First-principles data

| Compound | Space group | System | Method | Electronic density of states near the Fermi level (within about 0.2 eV) [states/eV per atom] | Spin polarization around the Fermi energy [%] | Largest local magnetic moment (spin contribution) [μB] |
|---|---|---|---|---|---|---|
| intermetallic Co₂Mg₃ | P3̄m1 | lattice parameters set to Co₂In₃ values | r2SCAN | 0.612 | -34.47 | 1.706 |